DFT results

MoNa$_{3}$O$_{4}$ (space group Pmn2$_{1}$, No. 31) by r2SCAN+U+rVV10 => magnetic moment 0.00 μB/atom
Ti6AuGa (space group Pm-3) by r2SCAN+rVV10 (remark: the magnetic order is undecided) => magnetic moment 0.00 μB/atom